BaNa$_4$As$_2$ (R$\bar{3}$m) / r2SCAN+rVV10 / modulus of rigidity (G): 20 GPa / elastic modulus: 49 GPa
CrBF$_5$ (C2/c) / r2SCAN+U / modulus of rigidity (G): 7 GPa / elastic modulus: 17 GPa
TlBiSe$_2$ (thallium bismuth diselenide) (R$\bar{3}$m) / r2SCAN+rVV10 / modulus of rigidity (G): 23 GPa / elastic modulus: 58 GPa
Y$_2$TeSe$_2$ (Immm) / r2SCAN+rVV10 / modulus of rigidity (G): 24 GPa / elastic modulus: 61 GPa